Computed values

derived from Eliashberg theory (on r2SCAN's linear response, with PBEsol's spin-orbit correction) predicts that orthorhombic Sc4AsTe3 (Cmmm, No. 65) has a thermodynamic critical field H_c at 0 K of 0 mT. derived from Eliashberg theory (on r2SCAN's linear response, with PBEsol's spin-orbit correction) gives Y5AsTe4 (I4/mmm) a thermodynamic critical field H_c at 0 K of 2 mT.